DFT results

## amorphous InGaZnO4 of low density (5.24 g/cm³), Zn atom (neighbours O at 1.84, 1.90 and 1.96 Å; nearest metal In at 2.83 Å; 2.94 Å from the defect) at an O vacancy (charge +2; the missing O was bonded to 1 In, 1 Ga and 1 Zn; nearest metals In at 2.6 Å, Zn at 2.9 Å and Zn at 3.4 Å)
LAK ΔSCF on r²SCAN geometries results
remark: not checked against measurements; a learned potential made the glass; includes a lasting rearrangement of the glass; without the cell's charged background, about 0.2 eV higher per unit of positive charge
core-level Zn 2p binding-energy shift (relative to its element's mean in the defect-free film): 0.76 eV